{"formula": "FrSnAs", "sg": "P63mc", "case": "(10-10) surface, 11.0 Å film", "xc": "HISS+SOC", "calculated energy band gap [eV]": 0.00}
{"formula": "orthorhombic PtSi", "sg": "Pnma", "case": "(110) surface, 6.1 Å film", "xc": "DFT-r2SCAN", "work function φ [eV]": 4.95, "measured": "PtSi (Pnma): work function 4.97 eV"}